crystal & symmetry & system & theory & remark & result \\
\hline
Hf$_{3}$ZrNb$_{2}$N$_{6}$ (hafnium zirconium niobium nitride) & P-6m2, #187 & neutral Hf antisite on the Zr site (Hf$_{\mathrm{Zr}}$), 48 atoms per supercell & HISS & - & density of states within about 0.4 eV of the Fermi energy 0.260 states/eV per atom \\
L12 TaRh3 & Pm-3m & Cu substituting for Ta, 1 in 8 & r²SCAN+rVV10 & - & substitution energy 3.14 eV \\
BeZn$_{3}$Se$_{2}$S$_{2}$ & Cmm2, #35 & - & OFR2 & - & CBM effective mass 0.20 mₑ \\
SnPb$_{2}$Cd$_{2}$S$_{5}$ (tin lead cadmium sulfide) & Cm, #8 & - & DFT (r2SCAN) & - & CBM effective mass 0.31 mₑ \\
2H-BaNiO3 & P63/mmc & Lu substituting for Ba, 1 in 6 & DFT (PBEsol) & - & substitution energy -0.38 eV \\
MoTe$_{2}$ (molybdenum telluride) & P-6m2, #187 & free-standing 2D crystal, 1 layer thick & DFT (LDA) & - & reciprocal of the direction-averaged inverse hole effective mass 0.666 mₑ \\
Sc$_{4}$CNO$_{2}$ (100) & I4/mmm, #139 & 4.5-Å-thick slab & hybrid DFT (HSE06) & - & theoretical energy gap 0.00 eV \\
Y$_{2}$Cu$_{6}$Al intermetallic & P-3m1, #164 & (10-10) slab, 13.9-Å-thick slab & hybrid DFT (HSE06) & doubtful: it includes the strain energy of another functional's geometry & surface energy 1.27 J/m2 \\
Cu2HgPbS3Se & Cm & - & DFT (r2SCAN) & - & cell volume per atom 23.0 Å³/atom \\
Al$_{8}$As$_{7}$Sb & Cm, #8 & neutral O at an interstitial site (O$_{\mathrm{i}}$), 48 atoms per supercell, pure elements as reference & mBEEF & doubtful: it includes the strain energy of another functional's geometry & ΔE$_{f}$ -1.76 eV \\
ScAgTe$_{2}$ (scandium silver telluride) & P2/m, #10 & - & DFT (PBEsol) & doubtful: the gap is so narrow that the bands may be crossed or inverted & theoretical energy gap 0.11 eV \\
ZrPtGe (zirconium platinum germanide) & P6$_{3}$mc, #186 & (11-20) slab, 4.3-Å-thick slab & SevenNet-0 (machine-learned potential) & - & surface energy 1.47 J/m2 \\
W$_{2}$IrRh$_{3}$Al$_{2}$ intermetallic & I4mm, #107 & - & DFT (PBEsol) & - & cell volume per atom 13.8 Å³/atom \\
Ta$_{5}$VPt$_{2}$ intermetallic & P-4m2, #115 & Pd-for-Pt substitution (Pd$_{\mathrm{Pt}}$), site fraction 1/8 & DFT (r2SCAN) & - & density of states within about 0.4 eV of the Fermi energy 0.841 states/eV per atom; DOS spin polarization near E$_{F}$ 11.80 %; total magnetization of the cell 3.932 μB; highest spin moment of any atom 1.255 μB \\
In$_{3}$Al$_{3}$N$_{5}$P & Cm, #8 & Ga-for-Al substitution (Ga$_{\mathrm{Al}}$) (site 2 of 3), site fraction 1/9 & DFT (PBEsol) & - & theoretical energy gap between occupied and unoccupied states 0.000 eV \\
CsK2At3 & P-3m1 & (10-10) surface, 9.0 Å film & MS-PBEl & - & CBM depth below vacuum 1.74 eV \\